Simulation summary

Within r2SCAN + SOC, Au₂Ba₅O₈ (#139) is found to have a undoped carriers of each sign (900 K) of 5.5e+15 per cm³.
Cd₂HgO₃ (#44) was studied in HSE06 + SOC, where its undoped carriers of each sign (300 K) equals 2.7e+16 per cm³, its undoped carriers of each sign (600 K) equals 1.4e+18 per cm³ and its undoped carriers of each sign (900 K) equals 6.9e+18 per cm³.
In4SnS8 (R3m) was studied in r2SCAN + SOC (remark: The undoped crystal's own electrons and holes change the coefficient by 10 μV/K or more up to 10¹⁸ per cm³ at 600 K and up to 10¹⁹ at 900 K, and the second set's often at heavier doping and lower temperature too. Those values, of which some even have their sign reversed, hang on the gap, and on giving electrons and holes the same relaxation time. r2SCAN usually makes a gap too narrow. HSE06 gives these bands a gap of 1.26 eV), where its undoped carriers of each sign (600 K) equals 5.7e+16 per cm³ and its undoped carriers of each sign (900 K) equals 1.2e+18 per cm³.
Within r2SCAN + SOC, CdHg₂STe₂ (#36) (remark: The undoped crystal's own electrons and holes change the coefficient by 10 μV/K or more up to 10¹⁸ per cm³ at 300 K, up to 10¹⁹ at 600 K and up to 10²⁰ at 900 K, and the second set's often at heavier doping and lower temperature too. Those values, of which some even have their sign reversed, hang on the gap, and on giving electrons and holes the same relaxation time. r2SCAN usually makes a gap too narrow. HSE06 gives these bands a gap of 0.47 eV) is found to have a undoped carriers of each sign (300 K) of 1.6e+17 per cm³, a undoped carriers of each sign (600 K) of 1.4e+18 per cm³ and a undoped carriers of each sign (900 K) of 4.5e+18 per cm³.
Within HSE06 + SOC, ordered GeTe₀.₅Se₀.₅ (#160) is found to have a undoped carriers of each sign (300 K) of 4.5e+16 per cm³, a undoped carriers of each sign (600 K) of 2.3e+18 per cm³ and a undoped carriers of each sign (900 K) of 1.1e+19 per cm³.
Within r2SCAN + SOC, BaHfOS2 (P4/mmm) is found to have a undoped carriers of each sign (900 K) of 1e+16 per cm³.
Within r2SCAN + SOC, ordered Sr₀.₅Ca₀.₅S₃ (#5) is found to have a undoped carriers of each sign (600 K) of 2.9e+14 per cm³ and a undoped carriers of each sign (900 K) of 4.3e+16 per cm³.
Within r2SCAN + SOC, AgInSTe (#9) (remark: The undoped crystal's own electrons and holes change the coefficient by 10 μV/K or more up to 10¹⁹ per cm³ at 900 K, and the second set's often at heavier doping and lower temperature too. Those values, of which some even have their sign reversed, hang on the gap, and on giving electrons and holes the same relaxation time. r2SCAN usually makes a gap too narrow. HSE06 gives these bands a gap of 1.09 eV) is found to have a undoped carriers of each sign (600 K) of 2.8e+16 per cm³ and a undoped carriers of each sign (900 K) of 5.1e+17 per cm³.
Within r2SCAN + SOC, BiInTe (#62) (remark: The undoped crystal's own electrons and holes change the coefficient by 10 μV/K or more up to 10¹⁹ per cm³ at 600 K and up to 10²⁰ at 900 K, and the second set's often at heavier doping and lower temperature too. Those values, of which some even have their sign reversed, hang on the gap, and on giving electrons and holes the same relaxation time. r2SCAN usually makes a gap too narrow. HSE06 gives these bands a gap of 0.37 eV) is found to have a undoped carriers of each sign (300 K) of 5.2e+16 per cm³, a undoped carriers of each sign (600 K) of 2.7e+18 per cm³ and a undoped carriers of each sign (900 K) of 1.4e+19 per cm³.
Within HSE06 + SOC, B₂Rh₂Sr (#70) is found to have a undoped carriers of each sign (300 K) of 5e+20 per cm³, a undoped carriers of each sign (600 K) of 5.7e+20 per cm³ and a undoped carriers of each sign (900 K) of 6.7e+20 per cm³.
Bi₂BrO₄Tm (#123) was studied in r2SCAN + SOC, where its undoped carriers of each sign (900 K) equals 2.1e+15 per cm³.
Ba2Ag2SbP (P-6m2) was studied in HSE06 + SOC, where its undoped carriers of each sign (300 K) equals 4.7e+15 per cm³, its undoped carriers of each sign (600 K) equals 6.8e+17 per cm³ and its undoped carriers of each sign (900 K) equals 5.4e+18 per cm³.
Cu₂Se₄W (#111) was studied in HSE06 + SOC, where its undoped carriers of each sign (900 K) equals 1.1e+16 per cm³.
BiGaNi₂Zr₂ (#122) was studied in r2SCAN + SOC (remark: The undoped crystal's own electrons and holes change the coefficient by 10 μV/K or more up to 10¹⁹ per cm³ at 600 K and up to 10²⁰ at 900 K, and the second set's often at heavier doping and lower temperature too. Those values, of which some even have their sign reversed, hang on the gap, and on giving electrons and holes the same relaxation time. HSE06 gives these bands a gap of 0.60 eV), where its undoped carriers of each sign (300 K) equals 4.4e+14 per cm³, its undoped carriers of each sign (600 K) equals 6.2e+17 per cm³ and its undoped carriers of each sign (900 K) equals 9.6e+18 per cm³.
Within HSE06 + SOC, InSnTe (#166) is found to have a undoped carriers of each sign (300 K) of 1.6e+16 per cm³, a undoped carriers of each sign (600 K) of 4.5e+17 per cm³ and a undoped carriers of each sign (900 K) of 2.2e+18 per cm³.
Se₅Sr₆ (#12) was studied in HSE06 + SOC, where its undoped carriers of each sign (600 K) equals 3.8e+17 per cm³ and its undoped carriers of each sign (900 K) equals 6.2e+18 per cm³.
Within HSE06 + SOC, GaIrLi₂ (#216) is found to have a undoped carriers of each sign (300 K) of 8.8e+21 per cm³, a undoped carriers of each sign (600 K) of 8.9e+21 per cm³ and a undoped carriers of each sign (900 K) of 8.9e+21 per cm³.
Within r2SCAN + SOC, IrSiTe (#14) (remark: The undoped crystal's own electrons and holes change the coefficient by 10 μV/K or more up to 10¹⁸ per cm³ at 900 K, and the second set's often at heavier doping and lower temperature too. Those values hang on the gap, and on giving electrons and holes the same relaxation time. r2SCAN usually makes a gap too narrow. HSE06 gives these bands a gap of 1.51 eV) is found to have a undoped carriers of each sign (600 K) of 3.3e+15 per cm³ and a undoped carriers of each sign (900 K) of 3.2e+17 per cm³.
As₂Be (#14) was studied in r2SCAN + SOC (remark: The undoped crystal's own electrons and holes change the coefficient by 10 μV/K or more up to 10¹⁸ per cm³ at 900 K, and the second set's often at heavier doping and lower temperature too. Those values hang on the gap, and on giving electrons and holes the same relaxation time. r2SCAN usually makes a gap too narrow. HSE06 gives these bands a gap of 1.40 eV), where its undoped carriers of each sign (600 K) equals 6.2e+15 per cm³ and its undoped carriers of each sign (900 K) equals 3e+17 per cm³.
La4Se7S (P1) was studied in r2SCAN + SOC (remark: The undoped crystal's own electrons and holes change the coefficient by 10 μV/K or more up to 10¹⁹ per cm³ at 600 K and up to 10¹⁹ at 900 K, and the second set's often at heavier doping and lower temperature too. Those values hang on the gap, and on giving electrons and holes the same relaxation time. r2SCAN usually makes a gap too narrow), where its undoped carriers of each sign (300 K) equals 1.9e+16 per cm³, its undoped carriers of each sign (600 K) equals 1.6e+18 per cm³ and its undoped carriers of each sign (900 K) equals 8.8e+18 per cm³.
Within r2SCAN + SOC, AgInTe₂ (#115) (remark: The undoped crystal's own electrons and holes change the coefficient by 10 μV/K or more up to 10¹⁸ per cm³ at 300 K, up to 10¹⁹ at 600 K and up to 10²⁰ at 900 K, and the second set's often at heavier doping and lower temperature too. Those values, of which some even have their sign reversed, hang on the gap, and on giving electrons and holes the same relaxation time. r2SCAN usually makes a gap too narrow. HSE06 gives these bands a gap of 0.45 eV) is found to have a undoped carriers of each sign (300 K) of 1.2e+17 per cm³, a undoped carriers of each sign (600 K) of 1.4e+18 per cm³ and a undoped carriers of each sign (900 K) of 6e+18 per cm³.
Within HSE06 + SOC, Cu₂S₂TeZr (#12) is found to have a undoped carriers of each sign (300 K) of 5.1e+13 per cm³, a undoped carriers of each sign (600 K) of 8.2e+16 per cm³ and a undoped carriers of each sign (900 K) of 1.3e+18 per cm³.
Nb₈O₁₄Sr (#55) was studied in r2SCAN + SOC (remark: The undoped crystal's own electrons and holes change the coefficient by 10 μV/K or more up to 10¹⁸ per cm³ at 300 K, up to 10²⁰ at 600 K and up to 10²¹ at 900 K, and the second set's often at heavier doping and lower temperature too. Those values, of which some even have their sign reversed, hang on the gap, and on giving electrons and holes the same relaxation time. r2SCAN usually makes a gap too narrow. HSE06 gives these bands a gap of 0.92 eV), where its undoped carriers of each sign (300 K) equals 1.1e+17 per cm³, its undoped carriers of each sign (600 K) equals 1.3e+19 per cm³ and its undoped carriers of each sign (900 K) equals 7.5e+19 per cm³.
Ga₂Se₂Te (#9) was studied in r2SCAN + SOC, where its undoped carriers of each sign (900 K) equals 4.8e+15 per cm³.
Within r2SCAN + SOC, I₃La₃Ru (#11) (remark: The undoped crystal's own electrons and holes change the coefficient by 10 μV/K or more up to 10²⁰ per cm³ at 300 K, up to 10²⁰ at 600 K and up to 10²¹ at 900 K, and the second set's often at heavier doping and lower temperature too. Those values hang on the overlap, and on giving electrons and holes the same relaxation time. r2SCAN can close a real gap. HSE06 gives these bands a gap of 0.14 eV) is found to have a undoped carriers of each sign (300 K) of 5.4e+19 per cm³, a undoped carriers of each sign (600 K) of 1.7e+20 per cm³ and a undoped carriers of each sign (900 K) of 3.4e+20 per cm³.
Li6Nb2O7 (P-1) was studied in HSE06 + SOC, where its undoped carriers of each sign (900 K) equals 1.1e+17 per cm³.
Within HSE06 + SOC, Fe2P-type Pd₂Si is found to have a undoped carriers of each sign (300 K) of 2.3e+21 per cm³, a undoped carriers of each sign (600 K) of 2.4e+21 per cm³ and a undoped carriers of each sign (900 K) of 2.4e+21 per cm³.
Bi₂S₆Sr₅Te₂ (#164) was studied in r2SCAN + SOC (remark: The undoped crystal's own electrons and holes change the coefficient by 10 μV/K or more up to 10¹⁸ per cm³ at 600 K and up to 10¹⁹ at 900 K, and the second set's often at heavier doping and lower temperature too. Those values, of which some even have their sign reversed, hang on the gap, and on giving electrons and holes the same relaxation time. r2SCAN usually makes a gap too narrow. HSE06 gives these bands a gap of 0.61 eV), where its undoped carriers of each sign (300 K) equals 7.5e+14 per cm³, its undoped carriers of each sign (600 K) equals 1.8e+17 per cm³ and its undoped carriers of each sign (900 K) equals 1.6e+18 per cm³.
Within r2SCAN + SOC, AgGa5Se4S4 (P-42m) (remark: The undoped crystal's own electrons and holes change the coefficient by 10 μV/K or more up to 10¹⁸ per cm³ at 900 K, and the second set's often at heavier doping and lower temperature too. Those values hang on the gap, and on giving electrons and holes the same relaxation time. r2SCAN usually makes a gap too narrow. HSE06 gives these bands a gap of 1.49 eV) is found to have a undoped carriers of each sign (600 K) of 5.9e+15 per cm³ and a undoped carriers of each sign (900 K) of 2.3e+17 per cm³.
Within HSE06 + SOC, Ga₂SeTe₃Zn (#1) is found to have a undoped carriers of each sign (900 K) of 1.6e+15 per cm³.
O₃W (#129) was studied in HSE06 + SOC, where its undoped carriers of each sign (900 K) equals 5.5e+15 per cm³.
Within r2SCAN + SOC, BaS₄Sc₂ (#62) is found to have a undoped carriers of each sign (900 K) of 3.3e+15 per cm³.